Computed values

At the r²SCAN+rVV10 level, CaSnCl₄ (C2/m, no. 12) (at the lattice parameters of CaSnBr₄) shows a mean electron effective mass of 1.02 electron masses.
At the TM level, In₂Al₃N₅ (C2/m, no. 12) (+2% biaxial strain parallel to (001)) shows a mean electron effective mass of 0.20 electron masses.
At the DFT-LDA level, ScAlBr6 (Fm-3m) shows a mean electron effective mass of 0.58 electron masses.
At the mBJ level, Rb4ZnCdPbSn (Cm) shows a mean electron effective mass of 0.96 electron masses.
At the TASK level, KTlO (C2/m) (-2.4% uniaxial strain along [010]) shows a mean electron effective mass of 0.51 electron masses.
According to TASK, Ga₅Al₃Se₅S₃ (P3m1, no. 156) (external pressure of 3 GPa) has a mean electron effective mass of 0.74 electron masses.
At the DFT (r2SCAN) level, CdSiN₂ (I-42d, no. 122) (+2.4% biaxial strain parallel to (001)) shows a mean electron effective mass of 0.31 electron masses.
According to HSE06+D3, C5H8Te3 (C2/c) (at 2 GPa) has a mean electron effective mass of 0.72 electron masses.
According to PBEsol+D3(BJ), KAlSe₂ (I4/mcm, no. 140) (+2.4% biaxial strain parallel to (001)) has a mean electron effective mass of 0.22 electron masses.
According to DFT (r2SCAN), Na₅H₄F (R-3m, no. 166) has a mean electron effective mass of 0.51 electron masses.
At the DFT (r2SCAN) level, Hf₂N₂Se (P6₃/mmc, no. 194) (-0.8% biaxial strain parallel to (0001)) shows a mean electron effective mass of 0.42 electron masses.
At the HLE17 level, Au₂Bi₂ZrO₄Se₂ (I4/mmm, no. 139) shows a mean electron effective mass of 0.24 electron masses.
According to vdW-DF-cx, CaHfN2 (P4/nmm) (remark: doubtful) has a mean electron effective mass of 0.32 electron masses.
At the DFT (PBEsol) level, gallium arsenate (GaAsO₄) (P2₁/c, no. 14) shows a mean electron effective mass of 0.24 electron masses.
At the PBEsol+U+D3(BJ) level, Na2Li4UO6 (P-3m1) (remark: doubtful) shows a mean electron effective mass of 1.17 electron masses.
At the DFT (r2SCAN) level, Lu2ZnPtO6 (C2/m) (on the lattice of La2ZnPtO6) shows a mean electron effective mass of 2.12 electron masses.